Calculated properties

Mg2GeTiO6 (No. 9) was studied in MS2, where its CBM effective mass equals 0.51 mₑ.

Within DFT-PBE, AlGaPSb (Pm) is found to have a CBM effective mass of 0.15 mₑ.

h-BN (No. 194) (uniaxial strain ε = -1.6% along [1-100]) was studied in SCAN, where its CBM effective mass equals 0.53 mₑ.

Within DFT-PBEsol, TiSiC2 (R3m) (+1.6% uniaxial strain along [0001]) (remark: doubtful) is found to have a CBM effective mass of 0.79 mₑ.